Simulation summary

When CH3CH(CH3)NC(CH3)N on the Al/Ni-terminated (110) surface of NiAl is calculated with rev-vdW-DF2 (remark: this method missed its lab check), the E_form (ref. CH4(g), NH3(g), H2(g)) is 3.46 eV.
We ran r²SCAN+rVV10 on an F atom (bonded to Si of the surface) of reacted BF3 (split into BF2 (on O) and F (on Si)) on amorphous SiO2 bearing 4.1 OH groups per square nanometer (surface coverage 0.69 nm⁻²) (remark: one small patch, and a learned potential made the glass; the surface is metastable, as it has a lower form; other products may be lower) and found that its F(adsorbate)-Si(surface) bond distance is 1.59 Å and its height above the topmost non-hydrogen atom of the adsorbate-free surface is -0.6 Å.
We ran r2SCAN on the substitutional Cu-Cu pair on Al sites in cubic Al [Fm-3m] (108-site supercell, pair separation 2.89 Å, lattice-site separation 2.82 Å, 4 common host neighbors) (remark: this method missed its lab check on indium's pairs in Cu and Ag; may not be converged with the k-mesh) and found that its binding energy (positive for attraction) is 0.049 eV.
When a Ti interstitial in orthorhombic TiSi2 [Cmcm] (most stable open-site configuration found, dumbbells excluded) is calculated with r²SCAN + dilute-defect thermodynamics with r²SCAN vibrations (remark: not checked against measurements), the log10 of the equilibrium defect concentration per lattice site at 400 °C in the stoichiometric crystal is -40.0, the log10 ceq (per lattice site) at 400 °C, Si-rich by 0.2 at.% is -44.3 and the log10 ceq (per lattice site) at 400 °C, Ti-rich by 0.2 at.% is -31.6.
When a Ge atom (bonded to 4 Ge at 2.43 to 2.53 Å; 1.4 Å into the Ge from the interface) in a stack of GeO2/Ge(001) stack (structure 2) is calculated with HSE06 (remark: one small model of the interface), the IAO atomic charge of germanium in the electronic ground state is -0.11 e.
When an unsupported 4-cation-layer (010) slab cleaved from ferroelectric o-ZrO2 (Pca21) (c as the polar axis, unpassivated) is calculated with r²SCAN+rVV10 (remark: not checked against measurements; the k-mesh can miss a band edge), the mean electron affinity χ of the two faces, referenced to the bulk conduction band minimum is 3.25 eV.
When Cu at the coincidence interface of Ru(0001) with N-terminated TiN(111) (one solute atom per 1.01 nm², matched at 16:13 surface cells, rotated by 13.9°, TiN strained by 0.3% and 0.3%) is calculated with RPBE (remark: not checked against measurements; an idealized interface, with no sites tried inside the TiN), the minimum segregation energy over all sites, relative to a substitutional site in bulk Ru (negative if bound) is -0.75 eV.
We ran scalar-relativistic r²SCAN on the silicon–chromium neutral-atom pair in isolation (state: lowest found, ratio: interaction energy / unscreened nuclear repulsion energy) (remark: not checked against measurements) and found that its screening function χ at an internuclear separation of 1.6 Å is 0.000965, its screening function χ at an internuclear separation of 1.8 Å is 9.42e-06 and its screening function χ at an internuclear separation of 2 Å is -0.000482.
We ran r²SCAN+rVV10 on a surface Pt atom (bonded to 9 Pt, and to Cl of the adsorbate; level with the adsorbate-free surface's top heavy atom; one of 3 alike) beside the adsorbed product of the step MoO2Cl2 → MoO2Cl* + Cl* on bare Pt(111) surface (surface coverage 0.94 nm⁻²) (remark: the program warned about the relaxation's electronic state; the product may have lower forms) and found that its min. Pt-Pt bond distance is 2.68 Å, its Pt-Pt bond length (max) is 2.99 Å and its surface–adsorbate Pt–Cl bond length is 2.48 Å.
We ran r²SCAN+rVV10//rev-vdW-DF2 on the reaction Ta(Cp)* → Ta* + (Cp)* on Al-terminated Al3Ta(110) (remark: the same calculation in rev-vdW-DF2 missed its lab check) and found that its activation energy (Ea) relative to the adsorbed reactant state is 3.02 eV.
We ran ωB97M-V//ωB97X-D3(BJ) on the gas-phase dissociation CF3CF2CH3⁻ (much stretched) → CH3CF2CF2⁻ (as loosely held pieces) + F (parent molecule: 1,1,1,2,2-pentafluoropropane) (remark: not checked against measurements; the ion is at best metastable) and found that its ΔE_diss(0 K) is 2.98 eV.
We ran PBE0-D3(BJ)//ωB97X-D3(BJ) on gaseous Ti(SH) (name: (sulfanyl)titanium) (remark: the doublet is spin-contaminated, so the true gap may differ much) and found that its change in electronic energy from quartet to doublet is 0.51 eV.
We ran r2SCAN on an O atom (bonded to 1 In, 1 Ga and 1 Zn at 1.81 to 2.12 Å) in a-InGaZnO (In:Ga:Zn = 1:1:2) (defect-free quenched configuration #4) (remark: such values missed their lab check; a learned potential made the glass) and found that its ¹⁷O quadrupolar coupling constant C_Q is 3.67 MHz and its quadrupolar asymmetry is 0.79.
When the net deposition reaction Ni(CO)4 (g) + 2⁄3 Si3H8 (g) -> NiSi2 (s) + 4 CO (g) + 8⁄3 H2 (g) is calculated with ωB97M-V with measured sublimation enthalpies and rev-vdW-DF2's formation energy of the solid (remark: this method missed its lab check), the enthalpy change of the reaction at 298 K is -0.81 eV.
When the reaction Zn* + 2 Cl* + pyridine(g) → Zn vacancy + ZnCl2(py)(g) (py = pyridine) at a top Zn atom (originally bonded to 4 Cl) on ZnCl2(100) (δ polymorph) (cell area 1.82 nm²) is calculated with ωB97M-V//r²SCAN+rVV10 (remark: not checked against measurements), the net reaction energy per atom removed is 1.37 eV.
When Os at a substitutional site in diamond-cubic Ge [Fd-3m] (net magnetization 0 μB (q = 0), 1 μB (q = -1)) is calculated with r2SCAN (remark: one charge would lose its carrier to a band; depends on the cell's size; such values missed their lab check), the lattice relaxation energy in charge state 0, starting from the relaxed structure of charge state -1 is 0.01 eV, the mean number of phonons emitted (Huang–Rhys factor) on relaxing in charge state 0 from the charge -1 geometry is 0.53, the effective vibrational energy ħΩ of the charge 0 state along the 0/-1 configuration coordinate is 20 meV, the lattice relaxation energy in charge state -1, starting from the relaxed structure of charge state 0 is 0.01 eV, the mean number of phonons emitted (Huang–Rhys factor) on relaxing in charge state -1 from the charge 0 geometry is 0.49 and the effective vibrational energy ħΩ of the charge -1 state along the 0/-1 configuration coordinate is 19 meV.
We ran optB88-vdW//r²SCAN+rVV10 on isopropoxodimethylaluminium adsorbed on a full inhibitor layer of (dimethylamino)trimethylsilane (bound by SiMe3(NMe2) + H* → SiC3H9* + C2H7N; 2.7 per nm²) on amorphous Al2O3 surface bearing 7.2 OH groups per nm² (supercell area of 1.11 nm²) (remark: not checked against measurements; one patch of a glass that a learned potential made; the slab has a lower form) and found that its molecular ΔE_ads (negative for binding) is -1.37 eV.
When the amorphous phase of Ta2Si (formed by rapid cooling of the melt) is calculated with r²SCAN on PBEsol geometries (remark: a learned potential made the glass), the approximate tantalum share of the summed partial densities of states at the Fermi energy is 96 % and the approximate silicon share of the summed partial densities of states at the Fermi energy is 4 %.
When SiF on the Ni/Si-terminated NiSi(010) surface (b < a < c setting) is calculated with rev-vdW-DF2, the d(Si_ads–Ni_surf), shortest is 2.27 Å, the shortest bond from adsorbate Si to surface Si is 2.40 Å and the d(F–Si) in the adsorbate is 1.62 Å.
When O at a substitutional site adjacent to O at a substitutional site in diamond (C) (lowest-energy configuration for each charge state) is calculated with HSE06, the shift of the defect formation energy on -1.5% hydrostatic volume change, q = +2, Fermi level pinned at the valence band maximum is 119 meV, the shift of the defect formation energy on +1.5% hydrostatic volume change, q = +2, Fermi level pinned at the valence band maximum is -119 meV, the strain-induced change in formation energy of the defect in charge state +2 with the Fermi level at the valence band maximum, most favourable orientation, (001) biaxial strain of -2% is 534 meV, the strain-induced change in formation energy of the defect in charge state +2 with the Fermi level at the valence band maximum, most favourable orientation, (001) biaxial strain of +2% is 194 meV, the change in defect formation energy at -1% strain under uniaxial stress along [110] for charge state +2, most favorable orientation, Fermi level at the VBM is 67 meV and the change in defect formation energy at +1% strain under uniaxial stress along [110] for charge state +2, most favorable orientation, Fermi level at the VBM is -48 meV.
We ran r²SCAN+rVV10 on Sr-doped monoclinic ZrO2 (P21/c) with Sr on 3.12% of cation sites and charge-compensating vacancies on 1.56% of O sites (lattice-matched to the polar phase's (001) plane under -2% biaxial strain, own minimum-energy orientation, cation disorder from a single Zr31SrO63 SQS) and found that its mean Born effective charge on Sr atoms is 2.71 e, its mean Born effective charge on Zr atoms is 5.29 e and its mean Born effective charge on O atoms is -2.64 e.
When Zn-site-doped ZnO (P63mc, [Mo]/([Mo]+[Zn]) = 2.78%, N_Mo = 1.2×10²¹ cm⁻³) (periodic impurity array (q = 0), undoped r2SCAN latt. params., site sym. 3m, w/o SOC) is calculated with r2SCAN (remark: the same calculation in HSE06 missed its lab check), the Burstein–Moss shift ΔEBM (undoped host, rigid bands, same electron concentration) is 1.891 eV, the electron effective mass from the plasma frequency (undoped host, rigid bands, same n) is 0.566 mₑ and the unscreened intraband plasma energy ħω_p of the dopant-free host with the Fermi level rigidly shifted to the same electron density is 2.39 eV.
We ran ωB97M-V//r²SCAN+rVV10 on the reaction Hf* + 4 Cl* + 3 Hhfac(g) → Hf vacancy + HfCl(hfac)3(g) + 3 HCl(g) at a top Hf atom (originally bonded to 4 O and 3 Cl) on Cl-terminated m-HfO2(-111) (9.2 Cl nm⁻²) (cell area 1.31 nm²) (remark: r2SCAN+rVV10 missed its lab check on which materials etch; includes the strain of a crowded layer; may include a rearrangement of the surface) and found that its net reaction energy per atom removed is 0.53 eV.
We ran rev-vdW-DF2 on Ir(C2H4)F5 adsorbed on Al/Ir-terminated IrAl(110) (remark: this method missed its lab check; some starts fell apart, so it may be short-lived) and found that its formation energy (reference phases: Ir(s), CH4(g), HF(g), H2(g)) is 2.53 eV.
When an added Cu atom in a-Zn2SiO4 (total charge -1, EF halfway between the band edges, sample mean over cells with the metal at each cell's lowest-energy site) is calculated with DD-PBE0 on r²SCAN geometries (remark: not checked against measurements; a learned potential made the glass), the solution energy relative to an isolated Cu atom is 0.23 eV.
We ran ωB97X-D3(BJ) on gaseous InClI2⁻ (doublet, anion of: chlorodiiodoindium) and found that its ω_1 (harmonic, 6 modes in ascending order) is 43 cm⁻¹, its ω_2 (harmonic, 6 modes in ascending order) is 65 cm⁻¹, its ω_3 (harmonic, 6 modes in ascending order) is 77 cm⁻¹, its ω_4 (harmonic, 6 modes in ascending order) is 167 cm⁻¹, its ω_5 (harmonic, 6 modes in ascending order) is 187 cm⁻¹ and its ω_6 (harmonic, 6 modes in ascending order) is 294 cm⁻¹.
We ran PBEsol on F_{i} migration in fcc Ir (path: the lowest for long-range travel) (remark: this method missed its lab check) and found that its activation energy for migration under hydrostatic strain, volume change -1.5% is 1.274 eV, its activation energy for migration under hydrostatic strain, volume change +1.5% is 1.278 eV, its migration energy at -2% biaxial strain in the (111) plane for the most favorable orientation is 1.138 eV, its migration energy at +2% biaxial strain in the (111) plane for the most favorable orientation is 1.223 eV, its migration energy at -1% strain under uniaxial stress along [100], most favorable orientation is 1.242 eV and its migration energy at +1% strain under uniaxial stress along [100], most favorable orientation is 1.251 eV.
We ran r²SCAN + spin-orbit coupling on Heusler LiAg2In [Fm-3m] (structure optimized with r2SCAN) and found that its specific Sharvin conductance, (001) plane is 0.797 ×10¹⁵ S/m², its specific Sharvin conductance, (110) plane is 0.770 ×10¹⁵ S/m² and its specific Sharvin conductance, (111) plane is 0.797 ×10¹⁵ S/m².
When an O atom (bonded to 1 In and 1 Ga; 3.59 Å from the defect) at interstitial H (charge -1; as H on metal; nearest metals Zn at 1.7 Å, In at 1.9 Å, Zn at 3.0 Å, Ga at 3.3 Å and Ga at 3.5 Å) in reduced-density amorphous InGaZnO4 (ρ = 5.53 g cm⁻³) is calculated with LAK on r²SCAN geometries (remark: such values missed their lab check; a learned potential made the glass; usually not the lowest form at this charge), the ¹⁷O quadrupolar coupling constant C_Q is 4.37 MHz.
We ran r2SCAN on B on Ru's site in Ru [P63/mmc] and found that its point-defect relaxation volume from a 216-site supercell calculation is -3.3 Å³, its shortest defect–Ru distance is 2.20 Å, its Δr(B), displacement of the defect atom from the site centre is 0.64 Å and its QTAIM charge of the B defect atom is -0.16 e.
When an O atom (bonded to 1 In and 3 Zn; 3.69 Å from the defect) at interstitial H (charge +1; as a hydroxyl; nearest metals Zn at 2.3 Å, Zn at 2.4 Å, Zn at 2.4 Å, Zn at 2.5 Å and Zn at 2.9 Å) in non-crystalline In-Zn oxide of metal composition In:Zn = 1:5 is calculated with r2SCAN (remark: such values missed their lab check; a learned potential made the glass; includes a lasting rearrangement of the glass), the ¹⁷O quadrupolar coupling constant C_Q is 2.85 MHz and the quadrupolar asymmetry is 0.58.
When gaseous MoH⁺ (quintet, cation of: molybdenum monohydride) is calculated with ωB97X-D3(BJ), the Hirshfeld charge q(Mo) is 1.07 e, the Hirshfeld charge q(H) is -0.07 e, the Hirshfeld spin population on the Mo atom is 4.01 and the Hirshfeld spin population on the H atom is -0.01.